The reaction [C2H5O]* + Mo(NtBu)2(NMe2)2 → NMe2* + [C2H5O]Mo(NtBu)2(NMe2) (Mo(NtBu)2(NMe2)2 = bis(tert-butylimido)bis(dimethylamido)molybdenum) at a full inhibitor layer of ethanol (bound by EtOH + OH* → C2H5O* + H2O; 5.4 per nm²), less one molecule per cell, on amorphous Al2O3 with 7.2 OH per nm² (1.11 nm² cell, gas at 10 Pa) was studied in transition-state theory on r2SCAN+rVV10 (remark: not checked against measurements; from a constrained structure, not a true saddle; one patch of a glass that a learned potential made; the constraint may raise the top; the slab has a lower form; with estimated vibrations), where its log10 of the reaction probability per collision (250 °C) equals -20.1.
Within transition-state theory on optB88-vdW//r2SCAN+rVV10, the reaction MoOCl4 → MoOCl3* + Cl* at a full inhibitor layer of ethanol (bound by EtOH → C2H5O* + ½ H2; 5.9 per nm²), less one molecule per cell, on bare Mo(110) (1.54 nm² cell, gas at 10 Pa) (remark: not checked against measurements; an upper limit; the inhibitors move aside, over an unknown barrier; the reference layer relaxed to a lower form; with estimated vibrations) is found to have a log10 of the reaction probability per collision (400 °C) of 0.0.
Within transition-state theory with Eckart tunneling on ωB97M-V//ωB97X-D3(BJ), the metathesis reaction Ir(CH2CHCH2)(CO)3 + BH3 → IrH(CO)3 + BH2CH2CHCH2 in the gas phase (remark: not checked against measurements; a lower saddle may exist) is found to have a log10 of the reaction probability per collision (100 °C, high-pressure limit) of -8.6, a log10 of the reaction probability per collision (200 °C, high-pressure limit) of -7.4, a log10 of the reaction probability per collision (300 °C, high-pressure limit) of -6.6 and a log10 of the reaction probability per collision (400 °C, high-pressure limit) of -6.0.
The reaction Mo(C6H6)2 → C12H11Mo* + H* (by C-H scission) on bare Co(0001) (0.84 nm² cell, gas at 10 Pa) was studied in transition-state theory on r2SCAN+rVV10 (remark: this method missed its lab check on sticking probabilities; a higher saddle may lie on the way; a structure isn't fully relaxed; crowded by its periodic images), where its log10 of the reaction probability per collision (250 °C) equals 0.0.
The reaction OH* + BuPO3H2 → O2P(OH)Bu* + H2O (BuPO3H2 = butylphosphonic acid) on a-MoO3 surface (4.1 OH nm⁻²) representing the native oxide of molybdenum (1.46 nm² supercell, gas pressure 10 Pa) was studied in transition-state theory on rev-vdW-DF2//r2SCAN+rVV10 (remark: this method missed its lab check on sticking probabilities; a higher saddle may lie on the way; no saddle was found; one patch of a glass that a learned potential made; the path is probably at a poor site), where its log10 of the reaction probability per collision (250 °C) equals -2.4.
Within transition-state theory on rev-vdW-DF2//r2SCAN+rVV10, the reaction [C2H4]H* + RuO4 → [C2H4]ORuO2(OH)* at a full inhibitor layer of iodoethane (bound by EtI → C2H5* + I*; 2.7 per nm²) on bare Cu(111) (1.48 nm² cell, gas at 10 Pa) (remark: not checked against measurements; an upper limit; with estimated vibrations) is found to have a log10 of the reaction probability per collision (250 °C) of 0.0.
Within transition-state theory with Eckart tunneling on ωB97M-V//ωB97X-D3(BJ), the gas-phase reaction Si(CH3)3(N(CH3)2) + Si(OCH3)(OSiH3)3 → Si(CH3)3(OSi(OSiH3)3) + N(CH3)3 (second reactant: a molecular model of a methoxy group; surface modeled: silica) (remark: not checked against measurements) is found to have a log10 of the reaction probability per collision (100 °C, high-pressure limit) of -45.0, a log10 of the reaction probability per collision (200 °C, high-pressure limit) of -37.3, a log10 of the reaction probability per collision (300 °C, high-pressure limit) of -32.3 and a log10 of the reaction probability per collision (400 °C, high-pressure limit) of -28.7.
the gas-phase reaction HfCl4 + Si(NH2)4 → Hf(NH2)Cl3 + SiCl(NH2)3 (second reactant: a molecular model of an amino group; surface modeled: silicon nitride) was studied in transition-state theory with Eckart tunneling on ωB97M-V//ωB97X-D3(BJ) (remark: not checked against measurements; the pair has a much lower bound form, so the molecule may stay on the site instead; another of the model's groups binds in the highest saddle, which may lie too low; overstated, as the saddle lies below the reactants; the pair may be trapped as a complex), where its log10 of the reaction probability per collision (100 °C, high-pressure limit) equals -3.2, its log10 of the reaction probability per collision (200 °C, high-pressure limit) equals -3.9, its log10 of the reaction probability per collision (300 °C, high-pressure limit) equals -4.4 and its log10 of the reaction probability per collision (400 °C, high-pressure limit) equals -4.8.
Within transition-state theory on rev-vdW-DF2//r2SCAN+rVV10, the reaction Mo(PhEt)2 → C16H19Mo* + H* (by C-H scission; Mo(PhEt)2 = bis(ethylbenzene)molybdenum) at a full inhibitor layer of butanethiol (bound by BuSH → C4H9* + S* + ½ H2; 2.7 per nm²), less one molecule per cell, on bare W(110) surface (1.48 nm² supercell, gas pressure 10 Pa) (remark: not checked against measurements; a structure isn't fully relaxed; with estimated vibrations) is found to have a log10 of the reaction probability per collision (250 °C) of 0.0.
Within transition-state theory with Eckart tunneling on ωB97M-V//ωB97X-D3(BJ), the homogeneous gas reaction Ta(CH3)3Cl2 + SiH2 → Ta(SiH2CH3)(CH3)2Cl2 (bond insertion) (remark: this method missed its lab check on rates; a lower saddle may exist; may be far slower at low pressure) is found to have a log10 of the reaction probability per collision (100 °C, high-pressure limit) of -6.4, a log10 of the reaction probability per collision (200 °C, high-pressure limit) of -5.9, a log10 of the reaction probability per collision (300 °C, high-pressure limit) of -5.5 and a log10 of the reaction probability per collision (400 °C, high-pressure limit) of -5.2.
Within transition-state theory with Eckart tunneling on ωB97M-V//ωB97X-D3(BJ), the gas-phase reaction Si(CH3)3(NHSi(CH3)3) + cyclo[OSiH2OSiH2OSiH2] → Si(CH3)3(NHSiH2OSiH2OSiH2OSi(CH3)3) (second reactant: a molecular model of a siloxane ring of three Si; surface modeled: silica) (remark: not checked against measurements) is found to have a log10 of the reaction probability per collision (100 °C, high-pressure limit) of -22.6, a log10 of the reaction probability per collision (200 °C, high-pressure limit) of -19.5, a log10 of the reaction probability per collision (300 °C, high-pressure limit) of -17.4 and a log10 of the reaction probability per collision (400 °C, high-pressure limit) of -15.9.
Within transition-state theory with Eckart tunneling on ωB97M-V//ωB97X-D3(BJ), the gas-phase ligand exchange SiHCl3 + AlI3 → SiCl3I + AlHI2 (remark: not checked against measurements) is found to have a log10 of the reaction probability per collision (100 °C, high-pressure limit) of -19.0, a log10 of the reaction probability per collision (200 °C, high-pressure limit) of -16.2, a log10 of the reaction probability per collision (300 °C, high-pressure limit) of -14.5 and a log10 of the reaction probability per collision (400 °C, high-pressure limit) of -13.2.
the gas-phase reaction CoCp(CO) + cyclo[NHSiH2NHSiH2] → CoH(cyclo[NSiH2NHSiH2])Cp(CO) (second reactant: a molecular model of a silazane ring of two Si; surface modeled: silicon nitride) was studied in transition-state theory with Eckart tunneling on ωB97M-V//ωB97X-D3(BJ) (remark: not checked against measurements; a structure keeps a stray imaginary mode; needs a change of spin, so may be far slower), where its log10 of the reaction probability per collision (100 °C, singlet path, high-pressure limit) equals -17.9, its log10 of the reaction probability per collision (200 °C, singlet path, high-pressure limit) equals -15.6, its log10 of the reaction probability per collision (300 °C, singlet path, high-pressure limit) equals -14.0 and its log10 of the reaction probability per collision (400 °C, singlet path, high-pressure limit) equals -12.9.
Within transition-state theory on ωB97M-V//r2SCAN+rVV10, the reaction O-H* + Zr(NMe2)4 → O-Zr(NMe2)3* + HNMe2 (Zr(NMe2)4 = tetrakis(dimethylamido)zirconium) on methylated amorphous SiO2 as a model for SiOCH, with 2.8 Si–CH3 nm⁻² and 1.4 OH nm⁻² (1.45 nm² supercell, gas pressure 10 Pa) (remark: r2SCAN+rVV10 missed its lab check on sticking probabilities; an upper limit; no saddle was found; one patch of a glass that a learned potential made; the slab may have a lower form) is found to have a log10 of the reaction probability per collision (250 °C) of 0.0.
Within transition-state theory on r2SCAN+rVV10, the reaction SiMe3(NMe2) → C5H14NSi* + H* (by C-H scission; SiMe3(NMe2) = (dimethylamino)trimethylsilane) on clean C54-TiSi2(001) (1.57 nm² supercell, gas pressure 10 Pa) (remark: this method missed its lab check on sticking probabilities; the slab has a lower form) is found to have a log10 of the reaction probability per collision (250 °C) of -3.9.
Within transition-state theory with Eckart tunneling on ωB97M-V//ωB97X-D3(BJ), the reaction of MoF5 with Si2H6 to form Mo(SiH3)F4 and SiH3F in the gas phase (remark: not checked against measurements; part of the path wasn't followed, so the barrier may be higher) is found to have a log10 of the reaction probability per collision (100 °C, high-pressure limit) of -10.4, a log10 of the reaction probability per collision (200 °C, high-pressure limit) of -9.5, a log10 of the reaction probability per collision (300 °C, high-pressure limit) of -8.8 and a log10 of the reaction probability per collision (400 °C, high-pressure limit) of -8.3.
Within transition-state theory on r2SCAN+rVV10, the reaction OH* + AcOH → OAc* + H2O (AcOH = acetic acid) on wurtzite CoO(0001) with 5.7 bridging OH per nm² (a model of native cobalt oxide) (1.40 nm² supercell, gas pressure 10 Pa) (remark: this method missed its lab check on sticking probabilities; an upper limit; no saddle was found; with estimated vibrations) is found to have a log10 of the reaction probability per collision (250 °C) of 0.0.
Within transition-state theory with Eckart tunneling on ωB97M-V//ωB97X-D3(BJ), the metathesis reaction In(CH3)3 + SiCl4 → In(CH3)2Cl + SiCl3CH3 in the gas phase (remark: not checked against measurements) is found to have a log10 of the reaction probability per collision (100 °C, high-pressure limit) of -19.6, a log10 of the reaction probability per collision (200 °C, high-pressure limit) of -16.8, a log10 of the reaction probability per collision (300 °C, high-pressure limit) of -14.9 and a log10 of the reaction probability per collision (400 °C, high-pressure limit) of -13.5.
the CoCl + SiH3Cl abstraction channel of the gas-phase CoCl2 + SiH3 reaction was studied in transition-state theory with Eckart tunneling on ωB97M-V//ωB97X-D3(BJ) (remark: not checked against measurements; in ωB97M-V at 300 °C it's limited by collisions, so only an upper bound; part of the path wasn't followed, so the barrier may be higher; overstated, as the saddle lies below the reactants), where its log10 of the reaction probability per collision (100 °C, high-pressure limit) equals 0.0, its log10 of the reaction probability per collision (200 °C, high-pressure limit) equals 0.0, its log10 of the reaction probability per collision (300 °C, high-pressure limit) equals 0.0 and its log10 of the reaction probability per collision (400 °C, high-pressure limit) equals 0.0.
the reaction of Al(CH3)2Cl with Si2H6 to form Al(SiH3)(CH3)2 and SiH3Cl in the gas phase was studied in transition-state theory with Eckart tunneling on ωB97M-V//ωB97X-D3(BJ) (remark: not checked against measurements), where its log10 of the reaction probability per collision (100 °C, high-pressure limit) equals -25.5, its log10 of the reaction probability per collision (200 °C, high-pressure limit) equals -21.2, its log10 of the reaction probability per collision (300 °C, high-pressure limit) equals -18.4 and its log10 of the reaction probability per collision (400 °C, high-pressure limit) equals -16.4.
the gas-phase abstraction Ru(dmbd)(CO)3 + NH2 → Ru(CH3C(CH2)C(CH2)CH2)(CO)3 + NH3 (dmbd: 2,3-dimethylbutadiene) was studied in transition-state theory with Eckart tunneling on ωB97M-V//ωB97X-D3(BJ) (remark: not checked against measurements), where its log10 of the reaction probability per collision (100 °C, high-pressure limit) equals -7.4, its log10 of the reaction probability per collision (200 °C, high-pressure limit) equals -6.9, its log10 of the reaction probability per collision (300 °C, high-pressure limit) equals -6.5 and its log10 of the reaction probability per collision (400 °C, high-pressure limit) equals -6.2.
Within transition-state theory with Eckart tunneling on ωB97M-V//ωB97X-D3(BJ), the gas-phase reaction Si(OCH3)3(CH2CH2CH3) + SiH3NHSiH3 → Si(OCH3)2(N(SiH3)2)(CH2CH2CH3) + CH3OH (second reactant: a molecular model of an imide bridge; surface modeled: silicon nitride) (remark: not checked against measurements) is found to have a log10 of the reaction probability per collision (100 °C, high-pressure limit) of -26.0, a log10 of the reaction probability per collision (200 °C, high-pressure limit) of -22.2, a log10 of the reaction probability per collision (300 °C, high-pressure limit) of -19.6 and a log10 of the reaction probability per collision (400 °C, high-pressure limit) of -17.8.
Within transition-state theory with Eckart tunneling on ωB97M-V//ωB97X-D3(BJ), the ScBr2 + SiH3Br abstraction channel of the gas-phase ScBr3 + SiH3 reaction (remark: not checked against measurements; in ωB97M-V at 300 °C it's limited by the products' separation, so only an upper bound; overstated, as the saddle lies below the reactants) is found to have a log10 of the reaction probability per collision (100 °C, high-pressure limit) of -2.9, a log10 of the reaction probability per collision (200 °C, high-pressure limit) of -2.4, a log10 of the reaction probability per collision (300 °C, high-pressure limit) of -2.1 and a log10 of the reaction probability per collision (400 °C, high-pressure limit) of -2.0.
the metathesis reaction Ti(CH3)Cl3 + SiH2Cl2 → TiCl4 + SiH2ClCH3 in the gas phase was studied in transition-state theory with Eckart tunneling on ωB97M-V//ωB97X-D3(BJ) (remark: not checked against measurements), where its log10 of the reaction probability per collision (100 °C, high-pressure limit) equals -23.9, its log10 of the reaction probability per collision (200 °C, high-pressure limit) equals -20.3, its log10 of the reaction probability per collision (300 °C, high-pressure limit) equals -17.9 and its log10 of the reaction probability per collision (400 °C, high-pressure limit) equals -16.2.